Crystal	Space group	Case	Functional	Remark	Result
MnGaNO	Pca21	-	PBEsol+DMFT	not the ground state	largest long-lived d-shell local moment in the paramagnetic state 4.807 μ_B; maximum equal-time d-shell moment 4.827 μ_B
V2CO	P6_3/mmc, hexagonal	+2.4% shear strain between [0001] and [1-100]	PBEsol+DMFT	-	largest long-lived d-shell local moment in the paramagnetic state 0.197 μ_B; maximum equal-time d-shell moment 1.765 μ_B; effective mass enhancement 1.336
NbWMoSe6	P3m1, trigonal	-	PBEsol+DMFT	-	largest long-lived d-shell local moment in the paramagnetic state 0.232 μ_B; maximum equal-time d-shell moment 1.765 μ_B; effective mass enhancement 1.131
Nb2MnIn	P4/mmm, tetragonal	-	PBEsol+DMFT	-	largest long-lived d-shell local moment in the paramagnetic state 0.285 μ_B; maximum equal-time d-shell moment 1.885 μ_B; effective mass enhancement 1.234
chromium dinitride (CrN2)	P-6m2, hexagonal	-	PBEsol+DMFT	-	largest long-lived d-shell local moment in the paramagnetic state 0.024 μ_B; maximum equal-time d-shell moment 1.821 μ_B
RhCo3N	Pm-3m, cubic	-	PBEsol+DMFT	-	largest long-lived d-shell local moment in the paramagnetic state 0.749 μ_B; maximum equal-time d-shell moment 1.620 μ_B; effective mass enhancement 2.104
Co2Pt2Cu3	C2/m	+1.5% biaxial strain in the (001) plane, other dimensions held	PBEsol+DMFT	-	largest long-lived d-shell local moment in the paramagnetic state 1.469 μ_B; maximum equal-time d-shell moment 1.816 μ_B; effective mass enhancement 5.302
MgAg2MnO4	P2/m, monoclinic	-1.5% biaxial strain in the (001) plane	PBEsol+DMFT	-	largest long-lived d-shell local moment in the paramagnetic state 2.973 μ_B; maximum equal-time d-shell moment 3.165 μ_B
NbPd3Au5	Imm2, orthorhombic	-	PBEsol+DMFT	-	largest long-lived d-shell local moment in the paramagnetic state 0.441 μ_B; maximum equal-time d-shell moment 1.818 μ_B; effective mass enhancement 1.159
PdCo2PtSn2	P3m1, trigonal	on the lattice of PdCo2PtGe2	PBEsol+DMFT	-	largest long-lived d-shell local moment in the paramagnetic state 0.297 μ_B; maximum equal-time d-shell moment 1.358 μ_B; effective mass enhancement 1.489
NiPtSe2	Pnnm	-	PBEsol+DMFT	-	largest long-lived d-shell local moment in the paramagnetic state 0.186 μ_B; maximum equal-time d-shell moment 1.034 μ_B; effective mass enhancement 1.366
TiTa3B4	Pmm2, orthorhombic	-	PBEsol+DMFT	-	largest long-lived d-shell local moment in the paramagnetic state 0.060 μ_B; maximum equal-time d-shell moment 1.559 μ_B; effective mass enhancement 1.028
FeCo3Au3	Cm, monoclinic	-1.5% uniaxial strain along [100]	PBEsol+DMFT	-	largest long-lived d-shell local moment in the paramagnetic state 2.478 μ_B; maximum equal-time d-shell moment 2.725 μ_B
BaCaTaNbO6	F-43m, cubic	-	PBEsol+DMFT	-	largest long-lived d-shell local moment in the paramagnetic state 0.289 μ_B; maximum equal-time d-shell moment 1.565 μ_B; effective mass enhancement 1.243
Ti2CrIr2CuGa2	P-4m2, tetragonal	+1.5% uniaxial strain along [100], other dimensions held	PBEsol+DMFT	-	largest long-lived d-shell local moment in the paramagnetic state 1.510 μ_B; maximum equal-time d-shell moment 2.418 μ_B; effective mass enhancement 2.214
CoIr4Zn	P4/mmm, tetragonal	-	PBEsol+DMFT	-	largest long-lived d-shell local moment in the paramagnetic state 0.640 μ_B; maximum equal-time d-shell moment 1.581 μ_B; effective mass enhancement 1.410
CoNi3	I4/mmm, tetragonal	-	PBEsol+DMFT	-	largest long-lived d-shell local moment in the paramagnetic state 1.266 μ_B; maximum equal-time d-shell moment 1.743 μ_B; effective mass enhancement 2.582
RuAu3Al4	P4/mmm, tetragonal	-	PBEsol+DMFT	-	largest long-lived d-shell local moment in the paramagnetic state 0.189 μ_B; maximum equal-time d-shell moment 1.375 μ_B; effective mass enhancement 1.127
TaFeN4	P2_12_12, orthorhombic	-	PBEsol+DMFT	-	largest long-lived d-shell local moment in the paramagnetic state 0.637 μ_B; maximum equal-time d-shell moment 1.678 μ_B; effective mass enhancement 1.672
AgMnPO5	P-1, triclinic	-	PBEsol+DMFT	-	largest long-lived d-shell local moment in the paramagnetic state 2.921 μ_B; maximum equal-time d-shell moment 3.097 μ_B
ScFe2Ga4	I4/mmm	at 8 GPa	PBEsol+DMFT	-	largest long-lived d-shell local moment in the paramagnetic state 1.140 μ_B; maximum equal-time d-shell moment 2.002 μ_B; effective mass enhancement 2.806
CrFe5Tl2	I4/mmm, tetragonal	-	PBEsol+DMFT	-	largest long-lived d-shell local moment in the paramagnetic state 2.110 μ_B; maximum equal-time d-shell moment 2.488 μ_B
BaFeCoO6	P312, trigonal	at 1.5 GPa	PBEsol+DMFT	-	largest long-lived d-shell local moment in the paramagnetic state 2.657 μ_B; maximum equal-time d-shell moment 2.965 μ_B
CoPt2Ni9	P4/mmm, tetragonal	-1.6% uniaxial strain along [100]	PBEsol+DMFT	-	largest long-lived d-shell local moment in the paramagnetic state 1.493 μ_B; maximum equal-time d-shell moment 1.832 μ_B